We ran LDA on RuO2 in Pa-3 and found that its isotropic modulus of rigidity is 171 GPa, its Young's modulus (isotropic average) is 438 GPa, its effective isotropic Poisson ratio is 0.285, its C$_{11}$ is 539 GPa, its C$_{12}$ is 239 GPa and its C$_{13}$ is 239 GPa. When PbBrF in P4/nmm is calculated with MS2, the isotropic modulus of rigidity is 16.2 GPa, the Young's modulus (isotropic average) is 42.4 GPa, the effective isotropic Poisson ratio is 0.310, the C$_{11}$ is 76.0 GPa, the C$_{12}$ is 40.9 GPa and the C$_{13}$ is 32.2 GPa. We ran OFR2 on L12 trinickel silicide and found that its isotropic modulus of rigidity is 117 GPa, its Young's modulus (isotropic average) is 303 GPa, its effective isotropic Poisson ratio is 0.291, its C$_{11}$ is 353 GPa, its C$_{12}$ is 186 GPa and its C$_{13}$ is 186 GPa. In experiments on it, the Young's modulus is 139.3 GPa. We ran HSEsol on filled skutterudite CeFe₄P₁₂ in #204 and found that its isotropic modulus of rigidity is 154 GPa, its Young's modulus (isotropic average) is 358 GPa, its effective isotropic Poisson ratio is 0.163, its C$_{11}$ is 397 GPa, its C$_{12}$ is 67.2 GPa and its C$_{13}$ is 67.2 GPa.